DFT results

In2BiTe [R-3m]
functional: r2SCAN+rVV10
ρ: 7.87 g cm⁻³
E$_{hull}$ (compound itself excluded from the hull): 49 meV atom⁻¹
cohesive energy of the solid: 2.76 eV/atom
total DOS at the Fermi energy: 0.36 per eV per atom

baddeleyite-type tantalum oxynitride
functional: r2SCAN
ρ: 10.95 g cm⁻³
E$_{hull}$ (compound itself excluded from the hull): -55 meV atom⁻¹
cohesive energy of the solid: 7.34 eV/atom

Ta$_{3}$Te$_{2}$ [P$\bar{4}$m2]
functional: r2SCAN+D4
ρ: 10.90 g cm⁻³
total DOS at the Fermi energy: 0.59 per eV per atom

FeCo$_{4}$ [R$\bar{3}$m]
functional: r2SCAN
ρ: 8.69 g cm⁻³
E$_{hull}$ (compound itself excluded from the hull): 8 meV atom⁻¹
cohesive energy of the solid: 4.77 eV/atom
total DOS at the Fermi energy: 0.72 per eV per atom

monoclinic arsenic triselenide [P2$_{1}$/c]
functional: r2SCAN+rVV10
ρ: 4.91 g cm⁻³
E$_{hull}$ (compound itself excluded from the hull): -34 meV atom⁻¹
cohesive energy of the solid: 2.98 eV/atom
expt.: density 4.85 g/cm³ (monoclinic, single crystal, 293 K); As2Se3 (phase not stated): cohesive energy 2.93 eV per atom (heats of formation)

ZrGe2 [Cmcm]
functional: HSE06
ρ: 7.25 g cm⁻³
E$_{hull}$ (compound itself excluded from the hull): -52 meV atom⁻¹

Mg$_{4}$Te$_{3}$S [P$\bar{4}$3m]
functional: r2SCAN+rVV10
ρ: 3.51 g cm⁻³
E$_{hull}$ (compound itself excluded from the hull): 48 meV atom⁻¹
cohesive energy of the solid: 3.38 eV/atom

GeNbTe6 [Pm]
functional: r2SCAN+D4
ρ: 6.69 g cm⁻³
E$_{hull}$ (compound itself excluded from the hull): 124 meV atom⁻¹
total DOS at the Fermi energy: 0.34 per eV per atom

SrAl$_{2}$Ge$_{2}$ [P$\bar{3}$m1]
functional: r2SCAN
ρ: 4.13 g cm⁻³
E$_{hull}$ (compound itself excluded from the hull): -122 meV atom⁻¹
cohesive energy of the solid: 3.84 eV/atom
total DOS at the Fermi energy: 0.05 per eV per atom

Sc2CSb [P63/mmc]
functional: r2SCAN
ρ: 5.16 g cm⁻³
E$_{hull}$ (compound itself excluded from the hull): 5 meV atom⁻¹
cohesive energy of the solid: 5.43 eV/atom
total DOS at the Fermi energy: 0.27 per eV per atom

GdCuS2 [P21/c]
functional: r2SCAN
ρ: 6.24 g cm⁻³
E$_{hull}$ (compound itself excluded from the hull): -24 meV atom⁻¹
cohesive energy of the solid: 5.05 eV/atom

Cd$_{3}$Zn$_{12}$MnSe$_{16}$ [I$\bar{4}$3m]
functional: r2SCAN
ρ: 5.29 g cm⁻³
E$_{hull}$ (compound itself excluded from the hull): 14 meV atom⁻¹
cohesive energy of the solid: 2.84 eV/atom

HfTa2C2 [R-3m]
functional: r2SCAN
ρ: 14.13 g cm⁻³
cohesive energy of the solid: 8.36 eV/atom
total DOS at the Fermi energy: 0.182 per eV per atom

Mg$_{36}$TcIr$_{17}$ [P4/mmm], spin polarisation off
functional: r2SCAN
ρ: 7.89 g cm⁻³
cohesive energy of the solid: 3.80 eV/atom
total DOS at the Fermi energy: 0.37 per eV per atom

Mg4Ag5Cd [P4/mmm]
functional: r2SCAN
ρ: 6.88 g cm⁻³
E$_{hull}$ (compound itself excluded from the hull): 2 meV atom⁻¹
cohesive energy of the solid: 2.41 eV/atom
total DOS at the Fermi energy: 0.27 per eV per atom

TlAl7Te16O44 [P1]
functional: r2SCAN
ρ: 5.17 g cm⁻³
E$_{hull}$ (compound itself excluded from the hull): 26 meV atom⁻¹
cohesive energy of the solid: 4.40 eV/atom

Ta$_{2}$ReRu [Fm$\bar{3}$m]
functional: r2SCAN
ρ: 16.93 g cm⁻³
E$_{hull}$ (compound itself excluded from the hull): 32 meV atom⁻¹
cohesive energy of the solid: 7.81 eV/atom
total DOS at the Fermi energy: 0.64 per eV per atom

Tl2CdBr2Cl2 [I4/mmm]
functional: r2SCAN+rVV10
ρ: 5.78 g cm⁻³
E$_{hull}$ (compound itself excluded from the hull): 32 meV atom⁻¹
cohesive energy of the solid: 2.79 eV/atom

Cu$_{2}$Al$_{2}$Se$_{3}$S [C2]
functional: r2SCAN+rVV10
ρ: 4.55 g cm⁻³
E$_{hull}$ (compound itself excluded from the hull): 4 meV atom⁻¹
cohesive energy of the solid: 4.16 eV/atom

CaGd$_{4}$O$_{7}$ [P$\bar{1}$]
functional: r2SCAN
ρ: 7.23 g cm⁻³
E$_{hull}$ (compound itself excluded from the hull): 38 meV atom⁻¹
cohesive energy of the solid: 6.77 eV/atom

MgSi$_{12}$O$_{24}$ [P1], spin polarisation off
functional: r2SCAN
ρ: 2.52 g cm⁻³
cohesive energy of the solid: 6.27 eV/atom

CBTSe (BaCu$_{2}$SnSe$_{4}$) [Ama2]
functional: r2SCAN
ρ: 5.43 g cm⁻³
E$_{hull}$ (compound itself excluded from the hull): -1 meV atom⁻¹
cohesive energy of the solid: 3.78 eV/atom
expt.: density 5.555 g/cm³ (orthorhombic, X-ray density)

orthorhombic lanthanum titanium trioxide [Pnma]
functional: r2SCAN
ρ: 6.27 g cm⁻³
E$_{hull}$ (compound itself excluded from the hull): -18 meV atom⁻¹
cohesive energy of the solid: 6.95 eV/atom
total DOS at the Fermi energy: 0.09 per eV per atom

Y$_{6}$C$_{2}$N [C2/m]
functional: r2SCAN
ρ: 4.71 g cm⁻³
E$_{hull}$ (compound itself excluded from the hull): 21 meV atom⁻¹
cohesive energy of the solid: 5.66 eV/atom
total DOS at the Fermi energy: 0.54 per eV per atom